Task: estimate the r2SCAN+rVV10 result for Fe_4 on O-terminated TiN(111), O filling every site of the next N layer (lowest-energy flat-lying configuration) (remark: an idealized termination).
Answer: shortest Fe-Fe distance in the cluster 2.24 Å, shortest distance to a surface O atom 1.89 Å, total Bader charge of the cluster 1.90 e, cluster net spin magnetic moment from Hirshfeld analysis 14.0 μ_B and cluster/support interaction energy with the isolated cluster kept at its adsorbed geometry (positive for attraction) 5.42 eV

Task: estimate the r2SCAN+rVV10 result for Fe_5 on single-layer MoTe2 (minimum-energy piled-up or vertical arrangement).
Answer: shortest Fe-Fe distance in the cluster 2.31 Å, shortest distance to a surface Te atom 2.51 Å, total Bader charge of the cluster 0.69 e, cluster net spin magnetic moment from Hirshfeld analysis 15.9 μ_B and cluster/support interaction energy with the isolated cluster kept at its adsorbed geometry (positive for attraction) 2.84 eV